Calculated properties

When monoclinic Sn3AsTe2 (space group C2/m) is calculated with r²SCAN, the minimum distance between any two atoms is 2.895 angstrom. We ran HSE06 on CsKLi2Cd2O4 (space group Cm) and found that its shear modulus (VRH average) is 17.54 GPa, its E_Hill is 47.01 GPa, its E_mix (ref. CsLiCdO2 and KLiCdO2, both C2/m) is 10.40 meV atom⁻¹, its Poisson's ratio from the Hill-averaged bulk and shear moduli is 0.340, its polycrystalline longitudinal sound velocity is 3.899 km s⁻¹ and its transverse wave speed cT in a polycrystalline solid is 1.919 km s⁻¹. When Cu_{Mg} (10-fold site) in monoclinic Al3Mg9Ba (space group C2/m) (on 1 of 36 sublattice sites) is calculated with PET-OMat-S (machine-learned potential), the substitution energy is -0.15 eV. When the (010) surface of VPd11 (space group Cmmm) (17.4 Å film) is calculated with r²SCAN, the surface energy is 1.68 J m⁻².